Calculated properties

Q: What does r²SCAN give for CuGaSiTe4 (I-4)?
A: The formation energy is -0.24 eV atom⁻¹.